First-principles data

r2SCAN predicts that the (Hf_Si–C_Si) defect complex in beta-Si₃N₄ (charge -1, C1 but nearly Cs symmetry, atom: the defect's C, with 3 N as neighbours) has a largest eigenvalue of the on-site force-constant matrix (all other atoms held fixed) of 47.7 eV/Å², an on-site IFC (intermediate axis, other atoms fixed) of 32.0 eV/Å² and a smallest eigenvalue of the on-site force-constant matrix with all other atoms held fixed of 8.26 eV/Å². r2SCAN gives N on O's site next to a vacancy of O in Si2N2O [Cmc21] (charge +1, Cs symmetry, atom: the defect's N, with 2 Si as neighbours) (remark: the structure may be metastable in r2SCAN) a largest eigenvalue of the on-site force-constant matrix (all other atoms held fixed) of 76.2 eV/Å², an on-site IFC (intermediate axis, other atoms fixed) of 9.86 eV/Å² and a smallest eigenvalue of the on-site force-constant matrix with all other atoms held fixed of 4.48 eV/Å². r2SCAN gives the (Cᵢ–C_Si) defect complex in 4H-SiC [P6₃mc, #186] (4H polytype, charge +1, Cs symmetry, atom: the other of the defect's two C, with 3 C as neighbours) a largest eigenvalue of the on-site force-constant matrix (all other atoms held fixed) of 53.9 eV/Å², an on-site IFC (intermediate axis, other atoms fixed) of 35.5 eV/Å² and a smallest eigenvalue of the on-site force-constant matrix with all other atoms held fixed of 20.8 eV/Å². r2SCAN predicts that the (Sr_Hf–C_O) defect complex in m-HfO₂ (charge -1, at a 3-fold site of O, C1 symmetry, atom: the defect's C, with 1 O and 2 Hf as neighbours) has a largest eigenvalue of the on-site force-constant matrix (all other atoms held fixed) of 27.8 eV/Å², an on-site IFC (intermediate axis, other atoms fixed) of 14.2 eV/Å² and a smallest eigenvalue of the on-site force-constant matrix with all other atoms held fixed of 6.33 eV/Å². r2SCAN predicts that the (Nᵢ–Hᵢ) defect complex in wurtzite AlN (charge 0, C1 symmetry, atom: the defect's N, with 1 H, 1 N and 2 Al as neighbours) has a largest eigenvalue of the on-site force-constant matrix (all other atoms held fixed) of 47.0 eV/Å², an on-site IFC (intermediate axis, other atoms fixed) of 42.9 eV/Å² and a smallest eigenvalue of the on-site force-constant matrix with all other atoms held fixed of 19.9 eV/Å². r2SCAN gives the (Hᵢ–F_O) defect complex in beta-Ga₂O₃ [C2/m, #12] (charge 0, at a 3-fold site of O, C1 symmetry, atom: the defect's F, with 3 Ga and 1 H as neighbours) a largest eigenvalue of the on-site force-constant matrix (all other atoms held fixed) of 14.5 eV/Å², an on-site IFC (intermediate axis, other atoms fixed) of 5.80 eV/Å² and a smallest eigenvalue of the on-site force-constant matrix with all other atoms held fixed of 3.19 eV/Å². r2SCAN predicts that Si_Al in alpha-Al₂O₃ (charge -1, C3 symmetry, atom: the defect's Si, with 3 O as neighbours) has a largest eigenvalue of the on-site force-constant matrix (all other atoms held fixed) of 32.3 eV/Å², an on-site IFC (intermediate axis, other atoms fixed) of 32.3 eV/Å² and a smallest eigenvalue of the on-site force-constant matrix with all other atoms held fixed of 25.2 eV/Å². r2SCAN predicts that P_Ga in wurtzite GaN [P6₃mc, #186] (charge +2, C3v symmetry, atom: the defect's P, with 4 N as neighbours) has a largest eigenvalue of the on-site force-constant matrix (all other atoms held fixed) of 37.2 eV/Å², an on-site IFC (intermediate axis, other atoms fixed) of 36.8 eV/Å² and a smallest eigenvalue of the on-site force-constant matrix with all other atoms held fixed of 35.7 eV/Å². r2SCAN predicts that N on C's site next to interstitial H in C [Fd-3m] (charge 0, C3v symmetry, atom: the defect's H, with 1 C and 1 N as neighbours) has a largest eigenvalue of the on-site force-constant matrix (all other atoms held fixed) of 39.6 eV/Å², an on-site IFC (intermediate axis, other atoms fixed) of 6.70 eV/Å², a smallest eigenvalue of the on-site force-constant matrix with all other atoms held fixed of 6.67 eV/Å² and a ΔZPE (H − D, harmonic approximation) of 106 meV. r2SCAN gives the (N_Si–Ge_Si) defect complex in diamond cubic Si (charge +1, C3v symmetry, atom: the defect's N, with 3 Si and 1 Ge as neighbours) (remark: may depend on the cell's size and k-points) a largest eigenvalue of the on-site force-constant matrix (all other atoms held fixed) of 11.5 eV/Å², an on-site IFC (intermediate axis, other atoms fixed) of 11.3 eV/Å² and a smallest eigenvalue of the on-site force-constant matrix with all other atoms held fixed of 6.09 eV/Å². r2SCAN gives the (Hᵢ–Si_Zr) defect complex in monoclinic ZrO₂ (charge +1, C1 symmetry, atom: the defect's H, with 1 O as neighbours) a largest eigenvalue of the on-site force-constant matrix (all other atoms held fixed) of 37.2 eV/Å², an on-site IFC (intermediate axis, other atoms fixed) of 4.14 eV/Å², a smallest eigenvalue of the on-site force-constant matrix with all other atoms held fixed of 2.35 eV/Å² and a ΔZPE (H − D, harmonic approximation) of 89 meV. r2SCAN predicts that C on Si's site next to Mg on Si's site in α-quartz SiO2 [P3221] (charge -2, C1 symmetry, atom: the defect's C, with 4 O as neighbours) has a largest eigenvalue of the on-site force-constant matrix (all other atoms held fixed) of 57.4 eV/Å², an on-site IFC (intermediate axis, other atoms fixed) of 31.2 eV/Å² and a smallest eigenvalue of the on-site force-constant matrix with all other atoms held fixed of 26.7 eV/Å². r2SCAN predicts that N_O in cuprite Cu₂O (charge -1, Td symmetry, atom: the defect's N, with 4 Cu as neighbours) has a largest eigenvalue of the on-site force-constant matrix (all other atoms held fixed) of 21.7 eV/Å², an on-site IFC (intermediate axis, other atoms fixed) of 21.7 eV/Å² and a smallest eigenvalue of the on-site force-constant matrix with all other atoms held fixed of 21.5 eV/Å². r2SCAN predicts that Nᵢ in ZnGaInO₄ [P2/m, #10] (Ga and Zn ordered in rows, charge 0, C1 but nearly Cs symmetry, atom: the defect's N, with 1 O, 1 Ga and 1 In as neighbours) has a largest eigenvalue of the on-site force-constant matrix (all other atoms held fixed) of 39.4 eV/Å², an on-site IFC (intermediate axis, other atoms fixed) of 25.7 eV/Å² and a smallest eigenvalue of the on-site force-constant matrix with all other atoms held fixed of 3.89 eV/Å².